Simulation summary

PBEsol gives perovskite SrHfO3 with 1 Nb for Hf and 1 N for O in 8 formula units (lowest arrangement found, stress-free, space group P1, pseudocubic axes a ≤ b ≤ c) (remark: not checked against measurements; includes local shifts around the defects) an average Hf polar off-centering along a of 0.003 angstrom, an average polar displacement of Hf along b of 0.002 angstrom and a polar displacement parallel to c averaged over hafnium sites of 0.014 angstrom. r2SCAN+rVV10 gives perovskite SrHfO3 with 4 Ca for Sr in 8 formula units (one quasi-random cell, stress-free, space group Pm, pseudocubic axes a ≤ b ≤ c) (remark: not checked against measurements; the perovskite cell's tilts and polarity may come from its cation order; includes local shifts around the defects) an average Hf polar off-centering along a of 0.000 angstrom, an average polar displacement of Hf along b of 0.007 angstrom, a polar displacement parallel to c averaged over hafnium sites of 0.007 angstrom and a point-charge polarization with formal ionic charges of 2.0 μC/cm². LDA gives perovskite SrHfO3 with 1 Ca for Hf and 1 O vacancy in 8 formula units (lowest arrangement found, stress-free, space group P1, pseudocubic axes a ≤ b ≤ c) (remark: not checked against measurements; includes local shifts around the defects) an average Hf polar off-centering along a of 0.031 angstrom, an average polar displacement of Hf along b of 0.008 angstrom and a polar displacement parallel to c averaged over hafnium sites of 0.007 angstrom. PBEsol predicts that perovskite SrHfO3 with 1 Sr vacancy and 1 O vacancy in 8 formula units (lowest arrangement found, stress-free, space group Pm, pseudocubic axes a ≤ b ≤ c) (remark: not checked against measurements; includes local shifts around the defects) has an average Hf polar off-centering along a of 0.017 angstrom, an average polar displacement of Hf along b of 0.029 angstrom, a polar displacement parallel to c averaged over hafnium sites of 0.000 angstrom and a point-charge polarization with formal ionic charges of 5.7 μC/cm². LDA predicts that a perovskite SrHfO3 supercell of 8 formula units with 2 Hf replaced by Y and 1 O removed (configuration: lowest-energy found, stress: none, space group: Pm, axes: pseudocubic (a ≤ b ≤ c)) (remark: not checked against measurements; includes local shifts around the defects) has an average Hf polar off-centering along a of 0.000 angstrom, an average polar displacement of Hf along b of 0.024 angstrom, a polar displacement parallel to c averaged over hafnium sites of 0.031 angstrom and a point-charge polarization with formal ionic charges of 3.6 μC/cm². r2SCAN+rVV10 gives perovskite SrHfO3 with 1 Al for Hf and 1 F for O in 8 formula units (lowest arrangement found, stress-free, space group P1, pseudocubic axes a ≤ b ≤ c) (remark: not checked against measurements; includes local shifts around the defects) an average Hf polar off-centering along a of 0.000 angstrom, an average polar displacement of Hf along b of 0.004 angstrom, a polar displacement parallel to c averaged over hafnium sites of 0.027 angstrom and a point-charge polarization with formal ionic charges of 2.0 μC/cm². LDA predicts that perovskite SrHfO3 with 2 La for Sr and 1 Sr vacancy in 8 formula units (lowest arrangement found, stress-free, space group Pm, pseudocubic axes a ≤ b ≤ c) (remark: not checked against measurements; includes local shifts around the defects) has an average Hf polar off-centering along a of 0.010 angstrom, an average polar displacement of Hf along b of 0.000 angstrom, a polar displacement parallel to c averaged over hafnium sites of 0.012 angstrom and a point-charge polarization with formal ionic charges of 3.7 μC/cm². r2SCAN+rVV10 gives SrHfO3 in the perovskite structure with 1 Ga and 1 F substituting for Hf and O, respectively, per 8 f.u. (most favorable arrangement found, cell and ions relaxed, space group P1, referred to pseudo-cubic axes a ≤ b ≤ c) (remark: not checked against measurements; includes local shifts around the defects) an average Hf polar off-centering along a of 0.001 angstrom, an average polar displacement of Hf along b of 0.004 angstrom, a polar displacement parallel to c averaged over hafnium sites of 0.021 angstrom and a point-charge polarization with formal ionic charges of 1.2 μC/cm². r2SCAN+rVV10 gives the Ruddlesden-Popper form of Ca3Hf2O7 ((001) film at -2% biaxial strain, space group Cmc21, the ideal Ruddlesden-Popper cell's axes a ≤ b) (remark: not checked against measurements) an average Hf polar off-centering along a of 0.026 angstrom, an average polar displacement of Hf along b of 0.026 angstrom, a polar displacement parallel to c averaged over hafnium sites of 0.000 angstrom and a point-charge polarization with formal ionic charges of 10.9 μC/cm². LDA predicts that the 8-formula-unit perovskite SrHfO3 cell containing 1 Y in place of Hf and 1 H on interstitial sites (most favorable arrangement found, cell and ions relaxed, space group P1, referred to pseudo-cubic axes a ≤ b ≤ c) (remark: not checked against measurements; includes local shifts around the defects) has an average Hf polar off-centering along a of 0.014 angstrom, an average polar displacement of Hf along b of 0.006 angstrom, a polar displacement parallel to c averaged over hafnium sites of 0.006 angstrom and a point-charge polarization with formal ionic charges of 2.2 μC/cm². PBEsol gives SrHfO3 in the perovskite structure with 1 Y and 1 F substituting for Hf and O, respectively, per 8 f.u. (most favorable arrangement found, cell and ions relaxed, space group P1, referred to pseudo-cubic axes a ≤ b ≤ c) (remark: not checked against measurements; includes local shifts around the defects) an average Hf polar off-centering along a of 0.014 angstrom, an average polar displacement of Hf along b of 0.002 angstrom, a polar displacement parallel to c averaged over hafnium sites of 0.006 angstrom and a point-charge polarization with formal ionic charges of 1.3 μC/cm².